Computed values

Compound  Symmetry  Case  Method  Remark  Result
In1 S4 Sc6  P2₁/m, monoclinic  neutral Sc-site vacancy (6-fold site), cell size N_atoms = 44  DFT (PBEsol)  -  density of states within about 0.4 eV of the Fermi level 0.532 states/eV per atom
BaRhAl6  P4/mmm  neutral Al-on-Rh antisite, 32-atom cell  DFT (PBEsol)  -  density of states within about 0.4 eV of the Fermi level 0.326 states/eV per atom
Hf6 In2 Pd1  P-62m, hexagonal  neutral In antisite on the Hf site (13-fold site), cell size N_atoms = 27  r2SCAN+SOC  -  density of states within about 0.4 eV of the Fermi level 0.750 states/eV per atom
Ba2MgBiO6  Fm-3m  Cd substituting for Mg, 1 in 4  DFT (PBEsol)  -  density of states within about 0.4 eV of the Fermi level 0.749 states/eV per atom
Cu2 Pd1 Ti2 Zn2  R-3m, rhombohedral  neutral Pd antisite on the Zn site, cell size N_atoms = 28  hybrid DFT (HSE06)  -  density of states within about 0.4 eV of the Fermi level 0.390 states/eV per atom; spin polarisation near the Fermi level -6.25 %; net spin moment of the cell 5.322 μB; largest spin moment on one atom 0.775 μB
In1 La2 Rh4 Sn3  P-4m2, tetragonal  neutral In antisite on the Sn site (5-fold site), cell size N_atoms = 30  DFT (PBEsol)  -  density of states within about 0.4 eV of the Fermi level 0.687 states/eV per atom
As1 C1 Cr3  Cmcm, orthorhombic  neutral Cr-site vacancy (15-fold site), cell size N_atoms = 30  DFT (r2SCAN)  not the ground state; doubtful: the cells may be in different spin or electronic states, so their differences needn't come from the stated change  density of states within about 0.4 eV of the Fermi level 0.674 states/eV per atom; spin polarisation near the Fermi level 5.68 %; net spin moment of the cell 6.081 μB; largest spin moment on one atom 2.127 μB
Ni1 Y2 Zn7  P-4m2, tetragonal  neutral Zn-site vacancy (site 5 of 5), cell size N_atoms = 30  DFT (PBEsol)  -  density of states within about 0.4 eV of the Fermi level 0.601 states/eV per atom
Ga9 Sr1 Zn3  C2/m, monoclinic  Si-on-Ga substitution (site 1 of 5), 5.56% Si-doped  hybrid DFT (HSE06)  -  density of states within about 0.4 eV of the Fermi level 0.301 states/eV per atom
Ni5 Pt1 Se8  I-4m2, tetragonal  neutral Se interstitial, cell size N_atoms = 28  DFT (r2SCAN)  -  density of states within about 0.4 eV of the Fermi level 0.610 states/eV per atom
As2 Fe1 P2 Ru3 Y2  C2, monoclinic  -  DFT (LDA)  -  density of states within about 0.4 eV of the Fermi level 0.481 states/eV per atom
La6NbO12  R-3  -  optB88-vdW  -  density of states within about 0.4 eV of the Fermi level 0.807 states/eV per atom